When a vacancy on the O sublattice in yttrium aluminium monoclinic (Y4Al2O9) (site 4e, (x, y, z) = (0.08, 0.51, 0.39), μ limit with the lowest defect E_form) is calculated with r²SCAN with HSE06 band edges (remark: further charges may be stable), the formation energy ΔEf with the Fermi level at the center of the bandgap is -0.53 eV.
When dilute substitutional vanadium on the W site in δ-WN in P-6m2 is calculated with r2SCAN, the solution energy referenced to the solute chemical potential at saturation is -1.12 eV and the ΔV is -3.1 Å³ per solute atom.
We ran r²SCAN with HSE06 band edges on substitutional Pb on the Bi site in Sr2BiV3O11 in P-1 and found that its (-/+) transition level above the valence band is 1.47 eV and its (-/+) transition level below the conduction band is 2.57 eV.
We ran r2SCAN on the trirutile-type Li2TiF6 (0 0 1) surface (outermost layer LiF2, subsurface TiF2, from the bulk band edges) and found that its electron affinity χ is 3.7 eV.
We ran DD-RSH-CAM on a vacancy on the F sublattice in CaSn2F6 in P-1 (Wyckoff 2i, at 0.14 0.92 0.4 in direct coordinates) and found that its (0/+) donor level above the valence band is 3.84 eV, its donor ionization energy (0/+) is 1.82 eV, its acceptor ionization energy (-/0) is 4.41 eV and its (-/0) acceptor level below the conduction band is 1.26 eV.
When a vacancy on the Sc sublattice in Rb2YScTe4 in P2/m is calculated with r²SCAN+rVV10 with HSE06 band edges (remark: further charges may be stable), the number of unpaired electrons in the +1 charge state is 0.00, the number of unpaired electrons in the -2 charge state is 1 and the number of unpaired electrons in the -3 charge state is 0.00.
We ran r²SCAN+rVV10 on the Y3SiTe2 (0 1 0) surface in Immm (outermost layer Y3SiTe2, subsurface Y3SiTe2) and found that its average surface stress (fxx + fyy)/2 (positive in tension) is 1.3 N/m.
When TiV8 in C2/m is calculated with r2SCAN, the minimum V–V interatomic distance is 2.55 Å and the dNN(Ti–V) is 2.64 Å.